Simulation summary

We ran DFT-LDA on Ni2PClBr2 (Pmm2) and found that its electronic DOS in a window of about ±0.2 eV centered on the Fermi energy is 0.416 states/eV per atom, its electron spin polarization in an energy window around E_F is -7.70 % and its maximum spin magnetic moment on a single atom is 0.728 Bohr magnetons.
We ran optB88-vdW on the (010) surface plane of AlGaAs2 (Cm) (6.0 Å film) and found that its calculated electronic band gap is 0.95 eV.